First-principles data

## SnPaRb2Te4 (P2/m)
r²SCAN+rVV10 results
magnetization: 0.038 T

## Pa3NaK4S8 (R-3m)
r²SCAN+rVV10 results
magnetization: 0.11 T
electron spin polarisation at ε_F: 100 %

## EuClF (P4/nmm)
r2SCAN meta-GGA results
magnetization: 1.26 T

## Ca5SrBa3 (P63/mcm)
r2SCAN meta-GGA results
magnetization: 0.004 T
electron spin polarisation at ε_F: -16 %

## Np3ThS4 (Cmmm)
r2SCAN meta-GGA results
magnetization: 0.26 T
electron spin polarisation at ε_F: 7 %

## Ti3US8 (C2/m)
r²SCAN+rVV10 results
magnetization: 0.090 T
electron spin polarisation at ε_F: 95 %

## Ni7RhPt2 (P-1)
r2SCAN meta-GGA results
magnetization: 0.65 T
electron spin polarisation at ε_F: -65 %

## CoNi6Ga (P4/mmm)
r2SCAN meta-GGA results
magnetization: 0.73 T
electron spin polarisation at ε_F: -64 %

## Np2CrK2Se6 (C2/m)
r²SCAN+rVV10 results
magnetization: 0.36 T

## Ga2NiZr6 (P-62m)
r2SCAN meta-GGA results
magnetization: 0.046 T
electron spin polarisation at ε_F: -19 %

## PuSr2Br6 (C2/m)
r²SCAN+rVV10 results
magnetization: 0.22 T

## FeCr3Zr2 (C2/m)
r2SCAN meta-GGA results
magnetization: 0.028 T
electron spin polarisation at ε_F: -15 %